Relaxed structures from a DFT study of O3 adsorbed on Ir(211) precovered with 1.6 hfac per nm²

They can include metastable forms and reference structures, such as a clean host or a free molecule. Learned potentials proposed many of the starting structures, and made any amorphous part.

A slab (C15F18H3Ir120O9), relaxed in rev-vdW-DF2 with the first 60 atoms held:
165
Lattice="13.643 0 0 -2.7286 13.3674 0 0 0 27.5" pbc="T T F"
Ir 6.822 0 6
Ir -0.273 1.337 6
Ir 6.276 2.674 6
Ir -0.819 4.01 6
Ir 5.73 5.347 6
Ir -1.364 6.684 6
Ir 5.184 8.02 6
Ir -1.91 9.357 6
Ir 4.639 10.694 6
Ir -2.456 12.031 6
Ir 2.183 0.446 6.788
Ir 8.732 1.782 6.788
Ir 1.637 3.119 6.788
Ir 8.186 4.456 6.788
Ir 1.091 5.792 6.788
Ir 7.64 7.129 6.788
Ir 0.546 8.466 6.788
Ir 7.094 9.803 6.788
Ir 0 11.139 6.788
Ir 6.549 12.476 6.788
Ir 11.187 0.891 7.575
Ir 4.093 2.228 7.575
Ir 10.642 3.565 7.575
Ir 3.547 4.901 7.575
Ir 10.096 6.238 7.575
Ir 3.002 7.575 7.575
Ir 9.55 8.912 7.575
Ir 2.456 10.248 7.575
Ir 9.004 11.585 7.575
Ir 1.91 12.922 7.575
Ir 0 0 8.363
Ir 6.549 1.337 8.363
Ir -0.546 2.674 8.363
Ir 6.003 4.01 8.363
Ir -1.091 5.347 8.363
Ir 5.457 6.684 8.363
Ir -1.637 8.02 8.363
Ir 4.912 9.357 8.363
Ir -2.183 10.694 8.363
Ir 4.366 12.031 8.363
Ir 9.004 0.446 9.151
Ir 1.91 1.782 9.151
Ir 8.459 3.119 9.151
Ir 1.364 4.456 9.151
Ir 7.913 5.792 9.151
Ir 0.819 7.129 9.151
Ir 7.367 8.466 9.151
Ir 0.273 9.803 9.151
Ir 6.822 11.139 9.151
Ir -0.273 12.476 9.151
Ir 4.366 0.891 9.938
Ir 10.914 2.228 9.938
Ir 3.82 3.565 9.938
Ir 10.369 4.901 9.938
Ir 3.274 6.238 9.938
Ir 9.823 7.575 9.938
Ir 2.729 8.912 9.938
Ir 9.277 10.248 9.938
Ir 2.183 11.585 9.938
Ir 8.732 12.922 9.938
Ir 13.336 1.335 10.714
Ir 6.251 2.67 10.722
Ir 12.791 4 10.721
Ir 5.7 5.339 10.72
Ir 12.242 6.68 10.717
Ir 5.156 8.011 10.717
Ir 11.708 9.349 10.713
Ir 4.614 10.685 10.712
Ir 11.163 12.024 10.708
Ir 4.059 13.364 10.715
Ir 7.075 9.794 11.446
Ir -0.017 11.135 11.445
Ir 2.153 0.439 11.465
Ir 8.706 1.778 11.468
Ir 1.615 3.118 11.462
Ir 8.167 4.45 11.465
Ir 1.05 5.785 11.464
Ir 7.613 7.122 11.456
Ir 0.522 8.456 11.453
Ir 6.514 12.471 11.454
Ir 11.197 0.884 12.303
Ir 4.102 2.245 12.29
Ir 10.644 3.572 12.322
Ir 3.549 4.905 12.338
Ir 10.098 6.251 12.325
Ir 3.005 7.567 12.301
Ir 9.558 8.918 12.294
Ir 2.461 10.251 12.264
Ir 9.011 11.589 12.26
Ir 1.926 12.922 12.321
Ir 6.554 1.336 13.121
Ir -0.535 2.671 13.128
Ir 6.021 4.015 13.121
Ir 12.543 5.343 13.104
Ir 5.461 6.682 13.117
Ir -1.618 8.036 13.137
Ir 4.924 9.361 13.12
Ir -2.167 10.708 13.106
Ir 4.368 12.037 13.11
Ir -2.72 13.364 13.103
Ir 9.006 0.435 13.782
Ir 1.87 1.773 13.762
Ir 8.451 3.121 13.792
Ir 1.328 4.457 13.781
Ir 7.905 5.79 13.781
Ir 0.775 7.106 13.768
Ir 7.312 8.447 13.757
Ir 0.227 9.804 13.755
Ir 6.773 11.134 13.75
Ir -0.255 12.472 13.773
Ir 9.746 7.616 14.544
Ir 8.648 12.857 14.544
Ir 4.315 0.881 14.556
Ir 10.865 2.184 14.61
Ir 3.75 3.553 14.613
Ir 10.297 4.919 14.627
Ir 3.203 6.233 14.553
Ir 2.659 8.904 14.554
Ir 9.214 10.244 14.552
Ir 2.099 11.545 14.567
O 10.808 5.062 16.279
O 6.619 2.517 16.408
C 3.143 9.813 16.402
O 2.72 11.099 16.419
C 9.74 11.163 16.393
O 9.322 12.451 16.39
O 4.01 1.252 16.484
O 11.179 2.112 16.496
F -1.645 11.935 16.53
C 3.583 2.529 16.565
C 4.491 3.656 16.63
O 2.995 6.485 16.604
O 9.511 7.816 16.59
C 2.119 8.741 16.598
C 8.716 10.102 16.611
F 5.368 10.639 16.635
C 5.957 3.48 16.746
F 1.324 1.776 16.768
F 6.369 5.855 16.794
F 5.095 8.476 16.834
H 1.157 9.157 16.925
F -1.985 9.797 16.864
H 7.759 10.527 16.937
C 11.129 11.036 17.03
H 4.096 4.548 17.127
C 4.518 9.679 17.064
C 2.41 7.439 17.177
C 8.984 8.787 17.183
C 2.238 2.623 17.3
F 1.714 3.869 17.273
O 10.889 2.904 17.443
F 7.993 4.541 17.447
C 6.669 4.688 17.436
F 0.598 6.632 18.447
F 4.395 9.818 18.405
F 11.035 11.263 18.361
F 2.408 2.276 18.595
C 1.856 7.119 18.578
C 8.568 8.512 18.646
F 6.229 4.806 18.713
F 8.349 7.212 18.864
F 7.443 9.198 18.954
F 2.61 6.202 19.204
F 1.798 8.229 19.34
F 9.553 8.93 19.472

A slab (C15F18H3Ir120O9), relaxed in rev-vdW-DF2 with the first 60 atoms held:
165
Lattice="13.643 0 0 -2.7286 13.3674 0 0 0 27.5" pbc="T T F"
Ir 6.822 0 6
Ir -0.273 1.337 6
Ir 6.276 2.674 6
Ir -0.819 4.01 6
Ir 5.73 5.347 6
Ir -1.364 6.684 6
Ir 5.184 8.02 6
Ir -1.91 9.357 6
Ir 4.639 10.694 6
Ir -2.456 12.031 6
Ir 2.183 0.446 6.788
Ir 8.732 1.782 6.788
Ir 1.637 3.119 6.788
Ir 8.186 4.456 6.788
Ir 1.091 5.792 6.788
Ir 7.64 7.129 6.788
Ir 0.546 8.466 6.788
Ir 7.094 9.803 6.788
Ir 0 11.139 6.788
Ir 6.549 12.476 6.788
Ir 11.187 0.891 7.575
Ir 4.093 2.228 7.575
Ir 10.642 3.565 7.575
Ir 3.547 4.901 7.575
Ir 10.096 6.238 7.575
Ir 3.002 7.575 7.575
Ir 9.55 8.912 7.575
Ir 2.456 10.248 7.575
Ir 9.004 11.585 7.575
Ir 1.91 12.922 7.575
Ir 0 0 8.363
Ir 6.549 1.337 8.363
Ir -0.546 2.674 8.363
Ir 6.003 4.01 8.363
Ir -1.091 5.347 8.363
Ir 5.457 6.684 8.363
Ir -1.637 8.02 8.363
Ir 4.912 9.357 8.363
Ir -2.183 10.694 8.363
Ir 4.366 12.031 8.363
Ir 9.004 0.446 9.151
Ir 1.91 1.782 9.151
Ir 8.459 3.119 9.151
Ir 1.364 4.456 9.151
Ir 7.913 5.792 9.151
Ir 0.819 7.129 9.151
Ir 7.367 8.466 9.151
Ir 0.273 9.803 9.151
Ir 6.822 11.139 9.151
Ir -0.273 12.476 9.151
Ir 4.366 0.891 9.938
Ir 10.914 2.228 9.938
Ir 3.82 3.565 9.938
Ir 10.369 4.901 9.938
Ir 3.274 6.238 9.938
Ir 9.823 7.575 9.938
Ir 2.729 8.912 9.938
Ir 9.277 10.248 9.938
Ir 2.183 11.585 9.938
Ir 8.732 12.922 9.938
Ir 13.335 1.331 10.716
Ir 6.25 2.666 10.722
Ir 12.79 4.003 10.719
Ir 5.702 5.335 10.716
Ir 12.244 6.678 10.714
Ir 5.156 8.015 10.713
Ir 11.709 9.351 10.713
Ir 4.613 10.689 10.716
Ir 11.163 12.025 10.705
Ir 4.059 13.36 10.716
Ir 7.073 9.794 11.449
Ir -0.017 11.135 11.449
Ir 2.152 0.439 11.466
Ir 8.704 1.774 11.471
Ir 1.608 3.113 11.466
Ir 8.169 4.445 11.465
Ir 1.058 5.787 11.458
Ir 7.604 7.121 11.457
Ir 0.517 8.461 11.455
Ir 6.523 12.472 11.452
Ir 11.201 0.89 12.327
Ir 4.104 2.234 12.291
Ir 10.652 3.562 12.317
Ir 3.553 4.896 12.325
Ir 10.099 6.254 12.31
Ir 3.003 7.568 12.27
Ir 9.558 8.911 12.29
Ir 2.454 10.245 12.288
Ir 9.015 11.583 12.262
Ir 1.925 12.912 12.325
Ir 6.553 1.329 13.121
Ir -0.526 2.679 13.118
Ir 6.019 4.008 13.109
Ir -1.089 5.348 13.111
Ir 5.447 6.671 13.113
Ir -1.62 8.034 13.138
Ir 4.925 9.358 13.113
Ir -2.168 10.701 13.109
Ir 4.377 12.036 13.115
Ir -2.714 13.362 13.107
Ir 9.012 0.43 13.785
Ir 1.879 1.769 13.765
Ir 8.46 3.119 13.799
Ir 1.348 4.476 13.781
Ir 7.883 5.784 13.776
Ir 0.773 7.111 13.762
Ir 7.315 8.433 13.756
Ir 0.239 9.801 13.766
Ir 6.77 11.131 13.755
Ir -0.274 12.472 13.775
Ir 9.743 7.586 14.536
Ir 9.204 10.226 14.547
Ir 4.306 0.874 14.56
Ir 10.842 2.178 14.636
Ir 3.762 3.555 14.61
Ir 10.306 4.929 14.587
Ir 3.2 6.235 14.562
Ir 2.682 8.897 14.563
Ir 2.127 11.55 14.553
Ir 8.658 12.833 14.558
O 11.368 2.228 16.285
O 6.66 2.573 16.405
O 10.94 5.161 16.378
C 3.613 9.177 16.428
C 9.735 11.105 16.396
O 9.343 12.4 16.392
O 4.064 1.282 16.491
O 3.121 6.791 16.498
C 2.638 8.06 16.525
H 4.65 8.821 16.517
O 2.731 11.438 16.529
C 3.624 2.558 16.563
C 4.523 3.696 16.62
O 9.469 7.773 16.589
C 8.682 10.068 16.599
F -1.641 11.833 16.586
C 5.99 3.535 16.731
F 6.393 5.914 16.748
F 1.361 1.819 16.764
F 11.616 9.691 16.834
O 11.966 4.646 16.924
F 0.408 7.34 16.95
H 7.735 10.516 16.927
C 3.415 10.506 17.011
C 11.114 10.93 17.044
H 4.12 4.59 17.108
C 8.906 8.741 17.155
C 2.282 2.654 17.303
F 1.774 3.904 17.293
F 8.025 4.619 17.414
C 6.696 4.757 17.404
C 1.383 8.163 17.392
F 0.889 9.425 17.421
F 5.503 11.145 17.895
C 4.221 10.859 18.276
F 6.922 8.386 18.377
F 11.008 11.105 18.383
C 8.276 8.442 18.53
F 2.454 2.286 18.594
F 6.264 4.891 18.68
F 1.673 7.809 18.665
F 3.725 11.918 18.913
F 8.694 7.281 19.036
F 4.267 9.811 19.12
F 8.547 9.431 19.405

A slab (C15F18H3Ir120O9), relaxed in rev-vdW-DF2 with the first 60 atoms held:
165
Lattice="13.643 0 0 -2.7286 13.3674 0 0 0 27.5" pbc="T T F"
Ir 6.822 0 6
Ir -0.273 1.337 6
Ir 6.276 2.674 6
Ir -0.819 4.01 6
Ir 5.73 5.347 6
Ir -1.364 6.684 6
Ir 5.184 8.02 6
Ir -1.91 9.357 6
Ir 4.639 10.694 6
Ir -2.456 12.031 6
Ir 2.183 0.446 6.788
Ir 8.732 1.782 6.788
Ir 1.637 3.119 6.788
Ir 8.186 4.456 6.788
Ir 1.091 5.792 6.788
Ir 7.64 7.129 6.788
Ir 0.546 8.466 6.788
Ir 7.094 9.803 6.788
Ir 0 11.139 6.788
Ir 6.549 12.476 6.788
Ir 11.187 0.891 7.575
Ir 4.093 2.228 7.575
Ir 10.642 3.565 7.575
Ir 3.547 4.901 7.575
Ir 10.096 6.238 7.575
Ir 3.002 7.575 7.575
Ir 9.55 8.912 7.575
Ir 2.456 10.248 7.575
Ir 9.004 11.585 7.575
Ir 1.91 12.922 7.575
Ir 0 0 8.363
Ir 6.549 1.337 8.363
Ir -0.546 2.674 8.363
Ir 6.003 4.01 8.363
Ir -1.091 5.347 8.363
Ir 5.457 6.684 8.363
Ir -1.637 8.02 8.363
Ir 4.912 9.357 8.363
Ir -2.183 10.694 8.363
Ir 4.366 12.031 8.363
Ir 9.004 0.446 9.151
Ir 1.91 1.782 9.151
Ir 8.459 3.119 9.151
Ir 1.364 4.456 9.151
Ir 7.913 5.792 9.151
Ir 0.819 7.129 9.151
Ir 7.367 8.466 9.151
Ir 0.273 9.803 9.151
Ir 6.822 11.139 9.151
Ir -0.273 12.476 9.151
Ir 4.366 0.891 9.938
Ir 10.914 2.228 9.938
Ir 3.82 3.565 9.938
Ir 10.369 4.901 9.938
Ir 3.274 6.238 9.938
Ir 9.823 7.575 9.938
Ir 2.729 8.912 9.938
Ir 9.277 10.248 9.938
Ir 2.183 11.585 9.938
Ir 8.732 12.922 9.938
Ir 13.339 1.333 10.713
Ir 6.257 2.667 10.722
Ir 12.794 4.001 10.718
Ir 5.696 5.338 10.722
Ir 12.242 6.681 10.715
Ir 5.155 8.012 10.717
Ir 11.71 9.349 10.711
Ir 4.613 10.684 10.713
Ir 11.163 12.025 10.708
Ir 4.063 13.364 10.71
Ir 7.076 9.794 11.445
Ir -0.018 11.145 11.448
Ir 2.152 0.45 11.492
Ir 8.717 1.781 11.459
Ir 1.619 3.099 11.493
Ir 8.166 4.453 11.461
Ir 1.053 5.777 11.467
Ir 7.611 7.122 11.459
Ir 0.523 8.457 11.454
Ir 6.512 12.472 11.454
Ir 11.196 0.886 12.303
Ir 4.103 2.231 12.283
Ir 10.648 3.577 12.325
Ir 3.549 4.905 12.342
Ir 10.095 6.254 12.323
Ir 3.003 7.572 12.302
Ir 9.559 8.922 12.293
Ir 2.459 10.254 12.265
Ir 9.007 11.589 12.259
Ir 1.927 12.926 12.321
Ir 6.584 1.345 13.111
Ir 13.088 2.679 13.098
Ir 6.02 4.018 13.099
Ir 12.528 5.356 13.099
Ir 5.459 6.679 13.125
Ir -1.618 8.032 13.136
Ir 4.924 9.362 13.118
Ir -2.171 10.701 13.103
Ir 4.367 12.039 13.105
Ir -2.728 13.36 13.091
Ir 6.773 11.134 13.749
Ir 9.008 0.436 13.78
Ir 1.862 1.778 13.805
Ir 8.452 3.125 13.783
Ir 1.343 4.478 13.778
Ir 7.905 5.791 13.783
Ir 0.773 7.106 13.769
Ir 7.311 8.447 13.758
Ir 0.226 9.81 13.756
Ir -0.268 12.447 13.775
Ir 9.749 7.618 14.544
Ir 9.21 10.246 14.548
Ir 8.653 12.86 14.545
Ir 4.401 0.879 14.569
Ir 10.867 2.183 14.61
Ir 10.294 4.925 14.632
Ir 3.197 6.24 14.572
Ir 2.661 8.908 14.55
Ir 2.093 11.555 14.564
Ir 3.688 3.557 14.666
O 1.533 1.878 15.785
O 5.211 3.281 16.044
C 2.666 2.445 16.285
O 10.74 5.04 16.305
C 5.091 2.015 16.434
C 3.123 9.827 16.409
O 2.691 11.108 16.425
C 9.733 11.157 16.39
O 9.328 12.448 16.391
C 3.779 1.439 16.532
O 11.114 2.117 16.506
O 2.973 6.499 16.634
O 9.506 7.825 16.587
C 2.105 8.755 16.582
C 8.694 10.105 16.601
F 5.345 10.665 16.615
F -1.662 11.938 16.605
F 7.459 1.831 16.707
F -1.984 9.783 16.815
F 5.085 8.504 16.852
H 1.133 9.165 16.888
H 7.744 10.543 16.929
C 11.114 11.004 17.04
C 4.502 9.708 17.066
H 3.578 0.588 17.193
F 1.345 4.202 17.235
C 2.399 7.463 17.188
C 8.949 8.79 17.168
C 6.27 1.514 17.265
F 6.226 0.18 17.441
O 10.668 2.853 17.435
C 2.283 3.271 17.526
F 3.347 3.884 18.077
F 4.389 9.871 18.404
F 10.996 11.15 18.383
F 6.224 2.098 18.486
F 1.754 2.447 18.468
F 0.571 6.799 18.515
C 1.855 7.222 18.614
F 7.612 7.397 18.55
C 8.444 8.457 18.588
F 7.778 9.5 19.126
F 2.567 6.311 19.279
F 1.857 8.376 19.318
F 9.486 8.157 19.386

A slab (C15F18H3Ir120O9), relaxed in rev-vdW-DF2 with the first 60 atoms held:
165
Lattice="13.643 0 0 -2.7286 13.3674 0 0 0 27.5" pbc="T T F"
Ir 6.822 0 6
Ir -0.273 1.337 6
Ir 6.276 2.674 6
Ir -0.819 4.01 6
Ir 5.73 5.347 6
Ir -1.364 6.684 6
Ir 5.184 8.02 6
Ir -1.91 9.357 6
Ir 4.639 10.694 6
Ir -2.456 12.031 6
Ir 2.183 0.446 6.788
Ir 8.732 1.782 6.788
Ir 1.637 3.119 6.788
Ir 8.186 4.456 6.788
Ir 1.091 5.792 6.788
Ir 7.64 7.129 6.788
Ir 0.546 8.466 6.788
Ir 7.094 9.803 6.788
Ir 0 11.139 6.788
Ir 6.549 12.476 6.788
Ir 11.187 0.891 7.575
Ir 4.093 2.228 7.575
Ir 10.642 3.565 7.575
Ir 3.547 4.901 7.575
Ir 10.096 6.238 7.575
Ir 3.002 7.575 7.575
Ir 9.55 8.912 7.575
Ir 2.456 10.248 7.575
Ir 9.004 11.585 7.575
Ir 1.91 12.922 7.575
Ir 0 0 8.363
Ir 6.549 1.337 8.363
Ir -0.546 2.674 8.363
Ir 6.003 4.01 8.363
Ir -1.091 5.347 8.363
Ir 5.457 6.684 8.363
Ir -1.637 8.02 8.363
Ir 4.912 9.357 8.363
Ir -2.183 10.694 8.363
Ir 4.366 12.031 8.363
Ir 9.004 0.446 9.151
Ir 1.91 1.782 9.151
Ir 8.459 3.119 9.151
Ir 1.364 4.456 9.151
Ir 7.913 5.792 9.151
Ir 0.819 7.129 9.151
Ir 7.367 8.466 9.151
Ir 0.273 9.803 9.151
Ir 6.822 11.139 9.151
Ir -0.273 12.476 9.151
Ir 4.366 0.891 9.938
Ir 10.914 2.228 9.938
Ir 3.82 3.565 9.938
Ir 10.369 4.901 9.938
Ir 3.274 6.238 9.938
Ir 9.823 7.575 9.938
Ir 2.729 8.912 9.938
Ir 9.277 10.248 9.938
Ir 2.183 11.585 9.938
Ir 8.732 12.922 9.938
Ir 13.336 1.335 10.714
Ir 6.251 2.67 10.722
Ir 12.79 4 10.721
Ir 5.7 5.339 10.72
Ir 12.242 6.681 10.717
Ir 5.156 8.012 10.717
Ir 11.708 9.349 10.713
Ir 4.614 10.685 10.712
Ir 11.163 12.024 10.708
Ir 4.059 13.364 10.715
Ir 7.075 9.794 11.446
Ir -0.018 11.135 11.445
Ir 2.152 0.44 11.464
Ir 8.705 1.778 11.468
Ir 1.614 3.118 11.462
Ir 8.167 4.45 11.465
Ir 1.05 5.785 11.464
Ir 7.613 7.122 11.456
Ir 0.522 8.457 11.453
Ir 6.513 12.471 11.454
Ir 11.197 0.884 12.304
Ir 4.102 2.245 12.29
Ir 10.644 3.573 12.323
Ir 3.549 4.906 12.338
Ir 10.098 6.251 12.325
Ir 3.005 7.568 12.301
Ir 9.557 8.918 12.295
Ir 2.46 10.252 12.264
Ir 9.011 11.588 12.261
Ir 1.926 12.923 12.32
Ir 6.553 1.336 13.12
Ir -0.535 2.671 13.128
Ir 6.021 4.016 13.121
Ir 12.543 5.343 13.103
Ir 5.461 6.682 13.117
Ir -1.618 8.036 13.137
Ir 4.923 9.361 13.12
Ir -2.168 10.708 13.106
Ir 4.367 12.037 13.11
Ir -2.72 13.365 13.103
Ir 9.006 0.435 13.783
Ir 1.87 1.774 13.763
Ir 8.451 3.121 13.792
Ir 1.328 4.456 13.781
Ir 7.904 5.79 13.781
Ir 0.774 7.106 13.768
Ir 7.312 8.447 13.758
Ir 0.226 9.804 13.755
Ir 6.773 11.134 13.751
Ir -0.255 12.473 13.773
Ir 9.747 7.616 14.543
Ir 8.648 12.856 14.545
Ir 4.314 0.882 14.556
Ir 10.865 2.182 14.61
Ir 3.752 3.555 14.614
Ir 10.297 4.919 14.626
Ir 3.201 6.233 14.553
Ir 2.655 8.905 14.553
Ir 9.212 10.243 14.554
Ir 2.098 11.546 14.567
O 10.807 5.058 16.279
O 6.629 2.538 16.402
C 3.133 9.812 16.403
O 2.712 11.099 16.421
C 9.738 11.161 16.396
O 9.316 12.449 16.393
O 4.027 1.258 16.486
O 11.175 2.111 16.498
F -1.646 11.934 16.513
C 3.593 2.533 16.565
C 4.497 3.666 16.63
O 2.983 6.485 16.604
O 9.516 7.812 16.59
C 2.108 8.742 16.595
C 8.718 10.098 16.616
F 5.362 10.63 16.632
C 5.963 3.496 16.748
F 1.34 1.765 16.774
F 6.377 5.871 16.814
F 5.077 8.467 16.826
H 1.144 9.159 16.918
F -1.985 9.8 16.872
H 7.759 10.518 16.943
C 11.13 11.041 17.028
H 4.097 4.554 17.127
C 4.508 9.673 17.061
C 2.395 7.439 17.174
C 8.989 8.78 17.185
C 2.248 2.622 17.301
F 1.716 3.864 17.269
O 10.863 2.897 17.442
F 7.994 4.551 17.472
C 6.67 4.7 17.451
F 0.565 6.663 18.436
F 4.388 9.811 18.403
F 11.045 11.282 18.355
F 2.422 2.282 18.598
C 1.834 7.121 18.573
C 8.549 8.505 18.64
F 6.22 4.811 18.725
F 7.302 8.993 18.845
F 8.551 7.2 18.923
F 2.565 6.185 19.194
F 1.797 8.227 19.342
F 9.388 9.137 19.492

A slab (C15F18H3Ir120O9), relaxed in rev-vdW-DF2 with the first 60 atoms held:
165
Lattice="13.643 0 0 -2.7286 13.3674 0 0 0 30" pbc="T T F"
Ir 6.822 0 6
Ir -0.273 1.337 6
Ir 6.276 2.674 6
Ir -0.819 4.01 6
Ir 5.73 5.347 6
Ir -1.364 6.684 6
Ir 5.184 8.02 6
Ir -1.91 9.357 6
Ir 4.639 10.694 6
Ir -2.456 12.031 6
Ir 2.183 0.446 6.788
Ir 8.732 1.782 6.788
Ir 1.637 3.119 6.788
Ir 8.186 4.456 6.788
Ir 1.091 5.792 6.788
Ir 7.64 7.129 6.788
Ir 0.546 8.466 6.788
Ir 7.094 9.803 6.788
Ir 0 11.139 6.788
Ir 6.549 12.476 6.788
Ir 11.187 0.891 7.575
Ir 4.093 2.228 7.575
Ir 10.642 3.565 7.575
Ir 3.547 4.901 7.575
Ir 10.096 6.238 7.575
Ir 3.002 7.575 7.575
Ir 9.55 8.912 7.575
Ir 2.456 10.248 7.575
Ir 9.004 11.585 7.575
Ir 1.91 12.922 7.575
Ir 0 0 8.363
Ir 6.549 1.337 8.363
Ir -0.546 2.674 8.363
Ir 6.003 4.01 8.363
Ir -1.091 5.347 8.363
Ir 5.457 6.684 8.363
Ir -1.637 8.02 8.363
Ir 4.912 9.357 8.363
Ir -2.183 10.694 8.363
Ir 4.366 12.031 8.363
Ir 9.004 0.446 9.151
Ir 1.91 1.782 9.151
Ir 8.459 3.119 9.151
Ir 1.364 4.456 9.151
Ir 7.913 5.792 9.151
Ir 0.819 7.129 9.151
Ir 7.367 8.466 9.151
Ir 0.273 9.803 9.151
Ir 6.822 11.139 9.151
Ir -0.273 12.476 9.151
Ir 4.366 0.891 9.938
Ir 10.914 2.228 9.938
Ir 3.82 3.565 9.938
Ir 10.369 4.901 9.938
Ir 3.274 6.238 9.938
Ir 9.823 7.575 9.938
Ir 2.729 8.912 9.938
Ir 9.277 10.248 9.938
Ir 2.183 11.585 9.938
Ir 8.732 12.922 9.938
Ir 6.791 0.001 10.718
Ir 13.343 1.332 10.718
Ir 6.248 2.668 10.718
Ir 12.792 4.004 10.719
Ir 5.699 5.339 10.72
Ir 12.25 6.676 10.718
Ir 5.161 8.012 10.718
Ir 11.707 9.349 10.713
Ir 4.614 10.688 10.712
Ir 11.152 12.025 10.714
Ir 7.078 9.797 11.445
Ir 2.148 0.434 11.463
Ir 8.709 1.783 11.457
Ir 1.605 3.114 11.459
Ir 8.156 4.45 11.456
Ir 1.058 5.79 11.458
Ir 7.617 7.119 11.453
Ir 0.527 8.458 11.451
Ir -0.036 11.128 11.455
Ir 6.516 12.47 11.464
Ir 11.192 0.908 12.29
Ir 4.093 2.233 12.264
Ir 10.637 3.569 12.337
Ir 3.545 4.936 12.301
Ir 10.101 6.235 12.304
Ir 3.008 7.582 12.303
Ir 9.555 8.914 12.266
Ir 2.463 10.245 12.264
Ir 9.019 11.585 12.322
Ir 1.927 12.897 12.296
Ir 6.554 1.336 13.149
Ir -0.541 2.678 13.111
Ir 5.99 4.005 13.138
Ir -1.092 5.346 13.124
Ir 5.469 6.694 13.143
Ir -1.619 8.028 13.122
Ir 4.925 9.373 13.112
Ir -2.177 10.701 13.114
Ir 4.369 12.027 13.109
Ir 10.91 13.364 13.118
Ir 8.959 0.436 13.762
Ir 1.881 1.774 13.784
Ir 8.41 3.118 13.779
Ir 1.347 4.446 13.777
Ir 7.861 5.764 13.766
Ir 0.775 7.104 13.765
Ir 7.319 8.466 13.754
Ir 0.238 9.804 13.761
Ir 6.839 11.134 13.775
Ir -0.261 12.472 13.787
Ir 4.263 0.902 14.506
Ir 3.723 3.519 14.504
Ir 10.844 2.218 14.613
Ir 10.292 4.896 14.554
Ir 3.21 6.214 14.556
Ir 9.747 7.568 14.554
Ir 2.671 8.902 14.558
Ir 9.19 10.207 14.569
Ir 2.098 11.571 14.582
Ir 8.676 12.913 14.556
O 0.113 1.243 16.421
C 10.23 8.478 16.404
C 3.198 9.815 16.394
O 9.813 9.765 16.422
O 2.764 11.1 16.413
F 5.437 10.635 16.55
O 8.424 13.296 16.488
C 10.711 1.201 16.569
C 11.604 2.342 16.624
O 10.076 5.148 16.604
O 3.026 6.453 16.609
C 9.205 7.407 16.596
C 2.196 8.731 16.612
F -1.18 9.29 16.636
C 13.074 2.196 16.745
F -0.176 4.57 16.71
F 8.465 0.42 16.799
F 12.172 7.128 16.811
F 5.153 8.476 16.791
H 8.242 7.824 16.923
H 1.235 9.134 16.96
C 4.595 9.694 17.015
H 11.193 3.227 17.117
C 11.607 8.332 17.059
C 9.497 6.106 17.178
C 2.512 7.431 17.2
C 9.373 1.281 17.317
F 8.832 2.521 17.29
C 0.109 3.436 17.415
F 1.439 3.307 17.475
F 11.493 8.458 18.402
F 4.511 9.853 18.357
F 7.721 5.254 18.475
F 9.559 0.943 18.612
C 8.962 5.79 18.588
F -0.371 3.605 18.666
F 0.801 6.72 18.664
C 2.084 7.164 18.659
F 9.752 4.914 19.222
F 2.86 6.242 19.236
F 8.866 6.91 19.329
F 2.131 8.298 19.387
O 2.217 3.745 20.962
O 0.525 2.918 22.084
O 1.739 3.32 22.072
